Simulation summary

Q: What does a learned potential, on a structure that the potential relaxed and DFT didn't give for Ba3ZrOH8 (P-42m)?
A: The MLIP-relaxed volume (no DFT relaxation) is 14.93 Å3/atom, the MLIP formation energy (MLIP-relaxed structure, no DFT relaxation) is -0.819 eV/atom and the machine-learned force field energy above the hull of competing phases (MLFF-optimised geometry, not optimised by DFT) is 159 meV/atom.

Task: estimate the a learned potential, on a structure that the potential relaxed and DFT didn't result for trigonal Hf<sub>3</sub>MoAl<sub>2</sub> (P-3m1).
Answer: MLIP-relaxed volume (no DFT relaxation) 18.45 Å3/atom, MLIP formation energy (MLIP-relaxed structure, no DFT relaxation) -0.343 eV/atom and machine-learned force field energy above the hull of competing phases (MLFF-optimised geometry, not optimised by DFT) 12 meV/atom

Task: estimate the a learned potential, on a structure that the potential relaxed and DFT didn't result for orthorhombic CsYHf<sub>2</sub>Te<sub>6</sub> (Cmc2<sub>1</sub>).
Answer: MLIP-relaxed volume (no DFT relaxation) 40.79 Å3/atom, MLIP formation energy (MLIP-relaxed structure, no DFT relaxation) -1.232 eV/atom and machine-learned force field energy above the hull of competing phases (MLFF-optimised geometry, not optimised by DFT) 28 meV/atom

Task: estimate the a learned potential, on a structure that the potential relaxed and DFT didn't result for GaSb2 (P-3m1).
Answer: MLIP-relaxed volume (no DFT relaxation) 25.08 Å3/atom, MLIP formation energy (MLIP-relaxed structure, no DFT relaxation) 0.037 eV/atom and machine-learned force field energy above the hull of competing phases (MLFF-optimised geometry, not optimised by DFT) 183 meV/atom

Q: What does a learned potential, on a structure that the potential relaxed and DFT didn't give for tetragonal Nb<sub>2</sub>NiIn<sub>8</sub> (P4/mmm)?
A: The MLIP-relaxed volume (no DFT relaxation) is 24.47 Å3/atom, the MLIP formation energy (MLIP-relaxed structure, no DFT relaxation) is 0.030 eV/atom and the machine-learned force field energy above the hull of competing phases (MLFF-optimised geometry, not optimised by DFT) is 171 meV/atom.

Q: What does a learned potential, on a structure that the potential relaxed and DFT didn't give for trigonal Y<sub>2</sub>Sc<sub>4</sub>SiS<sub>5</sub> (P-3m1)?
A: The MLIP-relaxed volume (no DFT relaxation) is 18.99 Å3/atom, the MLIP formation energy (MLIP-relaxed structure, no DFT relaxation) is -1.878 eV/atom and the machine-learned force field energy above the hull of competing phases (MLFF-optimised geometry, not optimised by DFT) is 79 meV/atom.

Task: estimate the a learned potential, on a structure that the potential relaxed and DFT didn't result for orthorhombic Y<sub>3</sub>GaTe<sub>6</sub> (Cmc2<sub>1</sub>).
Answer: MLIP-relaxed volume (no DFT relaxation) 31.46 Å3/atom, MLIP formation energy (MLIP-relaxed structure, no DFT relaxation) -1.315 eV/atom and machine-learned force field energy above the hull of competing phases (MLFF-optimised geometry, not optimised by DFT) 42 meV/atom

Task: estimate the a learned potential, on a structure that the potential relaxed and DFT didn't result for orthorhombic Ti<sub>3</sub>O<sub>2</sub>N<sub>2</sub> (Cmmm).
Answer: MLIP-relaxed volume (no DFT relaxation) 10.24 Å3/atom, MLIP formation energy (MLIP-relaxed structure, no DFT relaxation) -2.306 eV/atom and machine-learned force field energy above the hull of competing phases (MLFF-optimised geometry, not optimised by DFT) 119 meV/atom